Computed values

At the r²SCAN level, interstitial C at the asymmetric 33.6° grain boundary (-2 -13 5)/(-3 -3 2) (Σ33) in bcc Mo (site ranked 72 of 76 from the most stable by a learned potential, 0.72 solute atoms per nm²) shows a minimum C-Mo internuclear distance of 1.93 Å, a Bader charge on the carbon solute of -1.54 e and a Voronoi volume of the carbon solute atom of 9.7 Å³.